First-principles data

crystal  symmetry  theory  result
Rb3HgBr5  I4/mcm  r2SCAN+rVV10  calculated density 4.50 g/cm^3; cohesion energy 2.70 eV per atom
ZnCo4S5  Cmc21  r2SCAN+rVV10  largest local moment 2.32 Bohr magnetons; spontaneous magnetization 0.00 T